Calculated properties

Task: estimate the rev-vdW-DF2 result for AlH3–N(CH3)3 bond cleavage in adsorbed AlH3(N(CH3)3) on Ru(0001) precovered by 13.8 Al/nm², giving AlH3* + N(CH3)3* (slab cell with a surface area of 1.02 nm²) (remark: this method missed its lab check on clean surfaces' barriers; an adsorbed state may be short-lived; the surface itself rearranges; no saddle, as the path falls straight to the products).
Answer: energy of the proposed path's top above the adsorbed reactant 0.13 eV

Task: estimate the ωB97M-V//r2SCAN+rVV10 result for the reaction O-H* + O-SiH2Me* → (O)2SiHMe* + H2 (later ligand exchange; following O-H* + SiH3Me → O-SiH2Me* + H2; the grafted Si is bonded to one O of the surface) on a-SiO2 surface, OH coverage 4.1 nm⁻² (in-plane supercell area 1.45 nm²) (remark: r2SCAN+rVV10 missed its lab check on barriers; one patch of a glass that a learned potential made).
Answer: activation barrier 1.58 eV and reverse barrier (from the adsorbed products) 2.36 eV

Task: estimate the HSE06//r2SCAN+rVV10 result for the removal of one surface atom as GeO(g) on 7.2 O per nm² adsorbed on fully Cl-capped Ge(111) (one Cl on every topmost Ge) (1.25 nm² slab cell) (remark: not checked against measurements; a rebuilt layer, which a real surface needn't reach; an upper bound).
Answer: removal energy (at the easiest site found, with any ligands taken from the surface) 3.82 eV

Task: estimate the PBEsol (partly with r2SCAN force constants) + T-matrix result for C-site Li in zinc-blende silicon carbide (q = +3, off-site relaxation to a geometry resembling Li_i + neighboring vacancy) (remark: not checked against measurements; the defect's scattering is probably a little low; a charged defect's resonance can depend on the cell's size; from a small supercell, whose images affect the defect strongly).
Answer: lowest resonant phonon-scattering frequency (sharp or broad, from the scattering phase shifts) 5.3 THz